ScPdCuGe2 (I-4m2, tetragonal) was studied in GGA-PBEsol, where its bulk modulus B0 equals 125 GPa.
CdPbO3 (R-3, rhombohedral) was studied in GGA-PBEsol, where its bulk modulus B0 equals 125 GPa.
YAgHfS4 (Imma, orthorhombic) was studied in GGA-PBEsol, where its bulk modulus B0 equals 72 GPa.
Within PET-MAD-S 1.6 (machine-learned potential), ordered LiGaSe1.5Te0.5 (C2, monoclinic) is found to have a bulk modulus B0 of 35 GPa.